Computed values

formula & space group & system & theory & remark & result \\
\hline
(111) face of silicon capped with hydrogen atoms & - & reaction Si2H6(g) + H* → SiH3* + SiH4(g) (exchange with a surface group; the molecule's Si atom gives one of its own H atoms to the leaving group, and takes the surface's) at a surface Si atom, 1.15 nm² surface cell & transition-state theory on RPBE//r2SCAN+rVV10 & not checked against measurements; a higher saddle may lie on the way & log10 of the rate of crossing the barrier in s⁻¹ (from the gas at 1 Torr, per free site, 400 °C) -12.1; log10 of the rate of crossing the barrier in s⁻¹ (from the gas at 1 Torr, per free site, 600 °C) -8.7; log10 of the rate of crossing the barrier in s⁻¹ (from the gas at 1 Torr, per free site, 800 °C) -6.4; log10 of the rate of crossing the barrier in s⁻¹ (from the gas at 1 Torr, per free site, 1000 °C) -4.9 \\
manganese impurity at the Σ5 (210)[001] symmetric tilt boundary in fcc copper & - & dopant on Cu site, 1.17 dopant atoms/nm² & PBEsol + Landauer transport & the same calculation in r2SCAN missed its lab check on pure metals' clean boundaries; what a magnetic solute adds depends strongly on the functional; may not be converged & specific resistance of one spin channel alone (spin up) 0.298 fΩ m²; specific resistance of one spin channel alone (spin down) 0.466 fΩ m² \\
amorphous HfO$_{2}$ with 6.7×10¹⁴ OH/cm² & - & reaction O-H* + HfCl4 → O-HfCl3* + HCl at a full inhibitor layer of ethanol (bound by EtOH + OH* → C2H5O* + H2O; 5.9 per nm²), less one molecule per cell,, cell footprint 1.19 nm², gas pressure set to 10 Pa & transition-state theory on ωB97M-V//r2SCAN+rVV10 & not checked against measurements; one patch of a glass that a learned potential made; with estimated vibrations & log10 of the net rate per site in s⁻¹, ignoring competing reactions (150 °C) -4.9; log10 of the net rate per site in s⁻¹, ignoring competing reactions (250 °C) -4.2; log10 of the net rate per site in s⁻¹, ignoring competing reactions (350 °C) -3.7 \\
monoclinic ScAl$_{7}$N$_{8}$ & No. 8 & H at an interstitial site (H$_{i}$), ordered compound, μ$_{i}$ set to the pure elements & rev-vdW-DF2 with HSE06 band edges & a lower state may be missing; not checked against measurements & formation energy with Fermi level in mid gap 0.94 eV; most stable charge with Fermi level in mid gap 1 e \\
gaseous PtF5⁺ & - & triplet, cation of: platinum pentafluoride & B2GP-PLYP-D3(BJ)//ωB97X-D3(BJ) & - & electronic energy of the quintet relative to the triplet 0.50 eV \\
non-crystalline In–Ga–Zn oxide with [In]:[Ga]:[Zn] = 1:3:2 & - & Ga atom (bonded to 4 O; 3.81 Å from the defect) at interstitial H (charge -1; as H on metal; nearest metals Ga at 1.6 Å, Ga at 2.5 Å, Zn at 2.8 Å, Zn at 2.9 Å and Zn at 3.4 Å) & HSE06 on r2SCAN geometries & such values missed their lab check; a learned potential made the glass; usually not the lowest form at this charge; includes a lasting rearrangement of the glass & quadrupole coupling C_Q of ⁷¹Ga -14.8 MHz \\
wurtzite GaN with B on 4.17% of the cation sites & - & (0001) film at -2% biaxial strain, one quasi-random Ga46B2N48 cell & r2SCAN+rVV10 & - & density 6.306 g/cm³; effective polar phonon frequency (perpendicular to c) 592 cm-1; effective polar phonon frequency (along c) 561 cm-1 \\
non-crystalline In–Ga–Zn oxide with [In]:[Ga]:[Zn] = 5:1:6 & - & Zn atom (bonded to 4 O; 3.00 Å from the defect) at interstitial H (charge +1; as a hydroxyl; nearest metals Zn at 2.2 Å, Zn at 2.3 Å, Zn at 2.4 Å, In at 2.8 Å and In at 2.9 Å) & HSE06 on r2SCAN geometries & such values missed their lab check; a learned potential made the glass & quadrupole coupling C_Q of ⁶⁷Zn 13.3 MHz \\
amorphous Si$_{3}$N$_{4}$, surface groups: 4.3 NH$_{2}$/nm² + 4.3 NH/nm² & - & inhibitor layer of pyrrole (bound by pyrrole → C4H4N* + H*, opening a bond of the surface), 1.16 nm² supercell & rev-vdW-DF2//r2SCAN+rVV10 & r2SCAN+rVV10 missed its lab check on layers' densities and losses; one patch of a glass that a learned potential made; sensitive to the site; the slab has a lower form; this layer may not form & reaction energy per added molecule (from 0 to 0.9 per nm²) -1.89 eV \\
parallel bilayer of CdI2-type PbCl2 on InSe midway between AbbA BcA and AbbA CaB stacking & - & stacking listed bottom to top, anions in uppercase, layers strained to a common in-plane lattice constant & r2SCAN+rVV10 & not checked against measurements & energy relative to AbbA BcA stacking 15.40 meV per unit cell; interlayer spacing between the facing atomic planes 3.149 Å; electrostatic potential step (vacuum above minus below) 52.7 mV \\
cubic cobalt aluminide (CoAl) & No. 221 & free-standing (110) nanofilm (thickness 0.4 nm), 2 monolayers & DFT-PBEsol & this method missed its lab check on elements' work functions & work function 4.73 eV \\
inward transport of fluorine atoms at the (0001)-oriented ruthenium surface & - & 1.7 F atoms/nm², from its most stable site on the surface to that 2.15 to 4.3 Å deep & RPBE + harmonic transition-state theory on rescaled rev-vdW-DF2 geometries and vibrations & not checked against measurements & log10 of the rate constant in s⁻¹ (200 °C) -71.2; log10 of the rate constant in s⁻¹ (300 °C) -56.8; log10 of the rate constant in s⁻¹ (400 °C) -46.7 \\